Computed values

formula; case; method; remark; passivation reaction energy (negative if exothermic) exchanging atoms with grey As and Si (Fermi level at mid-gap of GaN) [eV]
a Si dangling bond (backed by three N) with As in place of the Si near the interface of Si3N4 on the polar faces of GaN; 1.0 Å into the amorphous Si3N4 from interface 2, the N face, (000-1), of GaN against Si3N4; HISS; "one site in one model; not checked against measurements"; 2.57